Within rev-vdW-DF2, Ti(cyclo[CCHCHCHCH])(N(CH3)2)3 adsorbed on Si-terminated C49-TiSi2(021) (axes a < c < b) is found to have a shortest bond from adsorbate Ti to surface Si of 3.10 Å, a shortest bond from adsorbate N to surface Si of 1.92 Å, a shortest bond from adsorbate C to surface Si of 1.94 Å, a shortest bond from adsorbate C to surface Ti of 2.56 Å, a longest Ti-N bond length within the adsorbate of 2.22 Å and a longest C-N bond length within the adsorbate of 1.48 Å.